formula  system  functional  remark  E_ads before reaction (negative = bound) [eV]  ΔE from the separated reactants to the product [eV]  reaction energy relative to the separated reactants, at the most favorable site found [eV]
amorphous-phase SiO2, θ(F) = 4.1 nm⁻²  etch step (*O)2SiF2 + Cl(g) → (*O)SiClF2 + *O• (Cl• breaking the Si-O back bond, from the Si side), 1.45 nm² cell, Si site starting with 1.56 and 1.58 Å bonds to F and 1.60 and 1.61 Å bonds to O  rev-vdW-DF2//r2SCAN+rVV10  not checked against measurements; one patch of a glass that a learned potential made; one site of one small amorphous model; the surface is metastable, as it has a lower form; without the halogen atom's spin-orbit coupling  -0.23  1.13  0.91